We ran rev-vdW-DF2//r2SCAN+rVV10 on the reaction O-H* + Ru(tmm)(CO)3 → O-Ru(CO)3(tmm·H)* (Ru(tmm)(CO)3 = tricarbonyl(trimethylenemethane)ruthenium) on hydroxylated rutile SnO2(110), with 4.7 terminal OH and 4.7 bridging OH per nm² (1.29 nm² cell) (remark: r2SCAN+rVV10 missed its lab check on barriers; a lower path may exist; other bonds change too; sensitive to the slab's thickness) and found that its activation barrier from the adsorbed state is 1.17 eV and its apparent barrier (transition state vs. separated reactants) is 0.73 eV.
We ran optB88-vdW//r2SCAN+rVV10 on tris(methylcyclopentadienyl)yttrium adsorbed on a full inhibitor layer of (dimethylamino)trimethylsilane (bound by SiMe3(NMe2) + H* → SiC3H9* + C2H7N; 2.8 per nm²) on amorphous SiO₂ with 4.1 OH per 100 Å² of surface (lateral cell area: 1.45 nm²) (remark: not checked against measurements; one patch of a glass that a learned potential made; the slab has a lower form) and found that its non-dissociative adsorption energy (negative if bound) is -1.04 eV.
When the reaction HfCl4 → HfCl3* + Cl* at a full inhibitor layer of butanethiol (bound by BuSH → C4H9S* + ½ H2; 5.9 per nm²) on bare copper(100) (A = 1.01 nm², P = 10 Pa) is calculated with transition-state theory on r2SCAN+rVV10 (remark: not checked against measurements; an inhibitor lifts off the surface, over an unknown barrier; includes a rearrangement of the surface; the inhibitors move aside, over an unknown barrier; with estimated vibrations), the log10(ν / s⁻¹) of the reaction out of the adsorbed state at 250 °C is 12.9 and the log10 of the surface reaction rate constant relative to the adsorbed state, k in s⁻¹, T = 250 °C is -3.5.
When MoO2Cl2 adsorbed on a full inhibitor layer of CF3C2H4SH (bound by CF3C2H4SH → C3H4SF3* + ½ H2; 5.9 per nm²) on bare Mo(110) (1.54 nm² cell) is calculated with rev-vdW-DF2//r2SCAN+rVV10 (remark: not checked against measurements; it binds more strongly between the inhibitors; its electronic state is in doubt), the non-dissociative adsorption energy (negative if bound) is -0.23 eV.
When the reaction Ru(acac)2(CO)2 → C12H13O6Ru* + H* (by C-H scission, with the H going to the surface's N; Ru(acac)2(CO)2 = bis(acetylacetonato)dicarbonylruthenium) at a full inhibitor layer of bis(dimethylamino)dimethylsilane (bound by SiMe2(NMe2)2 → SiC4H12N* + C2H6N*; 1.1 per nm²), less one molecule per cell, on TiN (100), bare (A = 1.78 nm², P = 10 Pa) is calculated with transition-state theory on optB88-vdW//r2SCAN+rVV10 (remark: not checked against measurements; with estimated vibrations), the Arrhenius activation energy referenced to the adsorbed state at 250 °C is 1.21 eV, the log10 of the surface reaction rate constant relative to the adsorbed state, k in s⁻¹, T = 250 °C is 1.4, the log10 of the back-reaction rate constant in s⁻¹ at 250 °C is 12.2 and the log₁₀ of the forward reaction rate per surface site (s⁻¹) at 250 °C, back reaction ignored is 1.4.
We ran transition-state theory on r2SCAN+rVV10 on MoCl5 adsorbed on a full inhibitor layer of butanethiol (bound by BuSH + F* → C4H9S* + HF; 4.2 per nm²) on a-HfO₂ with 6.7 F/nm² (lateral cell area: 1.19 nm²) (remark: not checked against measurements; one patch of a glass that a learned potential made; the slab has a lower form; with estimated vibrations) and found that its kB T² d ln k_des/dT for molecular desorption at 400 °C is 0.62 eV, its log10(ν_des / s⁻¹) for desorption of the intact molecule at 400 °C is 16.5, its log10 k_des (k_des in s⁻¹) for desorption of the intact molecule at 250 °C is 10.5, its log10 k_des (k_des in s⁻¹) for desorption of the intact molecule at 400 °C is 11.9 and its log10 k_des (k_des in s⁻¹) for desorption of the intact molecule at 550 °C is 12.7.
When the initial uptake of (cyclopentadienyl)tris(dimethylamido)hafnium with no inhibitor on TiN(111), with a full layer of NH in the places of the next N versus amorphous SiO2 with 4.1 OH per nm² (precursor pressure of 10 Pa) is calculated with transition-state theory on optB88-vdW//r2SCAN+rVV10 (no better than guessing on published processes) (remark: r2SCAN+rVV10 missed its lab check on sticking probabilities; first steps on ideal surfaces, not a film's selectivity; one patch of a glass that a learned potential made; the slab has a lower form; this approach missed its lab check on selectivity; uptake on NH-covered TiN may be too high), the log10 relative uptake rate of TiN with a NH adlayer with respect to SiO₂ at 150 °C is -18.5, the log10 relative uptake rate of TiN with a NH adlayer with respect to SiO₂ at 250 °C is -16.7 and the log10 relative uptake rate of TiN with a NH adlayer with respect to SiO₂ at 350 °C is -15.5.
We ran transition-state theory on rev-vdW-DF2//r2SCAN+rVV10 on the reaction [C6H6N]* + Hf(NMe2)4 → NMe2* + [C6H6N]Hf(NMe2)3 (Hf(NMe2)4 = tetrakis(dimethylamido)hafnium) at a full inhibitor layer of aniline (bound by aniline → C6H6N* + ½ H2; 3.5 per nm²), less one molecule per cell, on (2×1)-O/W(110) with 1/2 ML of O at 3-fold sites (A = 1.70 nm², P = 10 Pa) (remark: not checked against measurements; from a constrained structure, not a true saddle; the separated products may be too high; with estimated vibrations) and found that its log10 of the net turnover frequency in s⁻¹ at 150 °C, neglecting competing reactions is -24.3, its log10 of the net turnover frequency in s⁻¹ at 250 °C, neglecting competing reactions is -21.0 and its log10 of the net turnover frequency in s⁻¹ at 350 °C, neglecting competing reactions is -18.8.
We ran transition-state theory on rev-vdW-DF2//r2SCAN+rVV10 (no better than guessing on published processes) on the initial uptake of bis(N,N'-diisopropylacetamidinato)cobalt with no inhibitor on bare TiN(100) versus amorphous Si3N4 with 4.3 NH2 and 4.3 NH per nm² (precursor at 10 Pa) (remark: this method missed its lab check on sticking probabilities; first steps on ideal surfaces, not a film's selectivity; one patch of a glass that a learned potential made; the limits are for a further step that takes 1 s or no time; the slab has a lower form; this approach missed its lab check on selectivity; uptake on Si3N4 may be too high; uptake on TiN(100) may be too high) and found that its lower-bound log₁₀ uptake-rate ratio, TiN(100)/Si₃N₄, at 350 °C is -6.7 and its upper bound on log10(r_TiN(100)/r_Si₃N₄) at 350 °C is 4.3.
We ran optB88-vdW//r2SCAN+rVV10 on the reaction [C4H10O3P]* + HfCl4 → Cl* + [C4H10O3P]HfCl3* at a full inhibitor layer of butylphosphonic acid (bound by BuPO3H2 → PC4H10O3* + ½ H2; 5.4 per nm²), less one molecule per cell, on bare cobalt(0001) (lateral cell area: 1.47 nm²) (remark: not checked against measurements; the top may be a constrained point on the way into the layer) and found that its apparent barrier (transition state vs. separated reactants) is 0.05 eV.
When the reaction Ru(EtCp)2 → C14H17Ru* + H* (by C-H scission; Ru(EtCp)2 = bis(ethylcyclopentadienyl)ruthenium) at a full inhibitor layer of butylphosphonic acid (bound by BuPO3H2 + OH* → PC4H10O3* + H2O; 3.8 per nm²) on OH-terminated disordered RuO₂ layer on Ru(0001) at 3.8 OH/nm², modelling native ruthenium oxide (lateral cell area: 1.57 nm²) is calculated with optB88-vdW//r2SCAN+rVV10 (remark: not checked against measurements; its electronic state is in doubt; one patch of a glass that a learned potential made), the apparent barrier (transition state vs. separated reactants) is 1.59 eV, the activation barrier from the adsorbed state is 2.72 eV, the ΔE‡ shift of the TS level by the inhibitor (inhibited − uninhibited, best site on each) is 2.12 eV and the energy of the adsorbed products relative to the separated reactants is 1.34 eV.
We ran rev-vdW-DF2//r2SCAN+rVV10 on the reaction Ru(EtCp)2 → C14H17Ru* + H* (by C-H scission; Ru(EtCp)2 = bis(ethylcyclopentadienyl)ruthenium) at a full inhibitor layer of butyl(dimethylamino)dimethylsilane (bound by SiMe2(nBu)(NMe2) → SiC8H20N* + ½ H2; 1.9 per nm²) on bare ruthenium(0001) (lateral cell area: 1.57 nm²) (remark: not checked against measurements; the inhibitors move aside, over an unknown barrier) and found that its energy of the adsorbed products relative to the separated reactants is -0.06 eV.
We ran r2SCAN+rVV10 on methoxo(methyl)bis(methylcyclopentadienyl)hafnium adsorbed on bare C54-phase TiSi₂(001) (lateral cell area: 1.57 nm²) (remark: not checked against measurements; a lower, reacted state exists; the slab has a lower form) and found that its non-dissociative adsorption energy (negative if bound) is -1.81 eV.
When the reaction Ru(tmm)(CO)3 → Ru(tmm)(CO)2* + CO (Ru(tmm)(CO)3 = tricarbonyl(trimethylenemethane)ruthenium) at a full inhibitor layer of pinacolborane (bound by HBpin + H* → BC6H12O2* + H2; 1.7 per nm²), less one molecule per cell, on NH₂/NH-terminated amorphous Si₃N₄ (4.3 NH₂/nm², 4.3 NH/nm²) (lateral cell area: 1.16 nm²) is calculated with r2SCAN+rVV10 (remark: not checked against measurements; its edge-sharing tetrahedra may be unusually reactive; one patch of a glass that a learned potential made; the slab has a lower form), the energy of the adsorbed products relative to the separated reactants is 0.03 eV and the net reaction energy with reactants and products at infinite separation is 0.38 eV.
We ran r2SCAN+rVV10 on the reaction Ru(EtCp)2 → Ru(EtCp)* + EtCp* (Ru(EtCp)2 = bis(ethylcyclopentadienyl)ruthenium) on hydroxylated hexagonal La2O3(0001), with 10.0 OH per nm² (1.20 nm² cell) (remark: not checked against measurements; the slab has a lower form; the surface has many forms, and lower ones may exist) and found that its annealed-surface reaction energy, separated reactants to adsorbed products is 1.28 eV.
We ran optB88-vdW//r2SCAN+rVV10 on the reaction C2H3O2* + H2O → AcOH + OH* at a full inhibitor layer of acetic acid (bound by AcOH → C2H3O2* + ½ H2; 7.2 per nm²) on bare platinum(111) (lateral cell area: 1.67 nm²) (remark: r2SCAN+rVV10 missed its lab check on layers' densities and losses; a higher saddle may lie on the way; includes a rearrangement of the surface) and found that its activation barrier from the adsorbed state is 0.72 eV.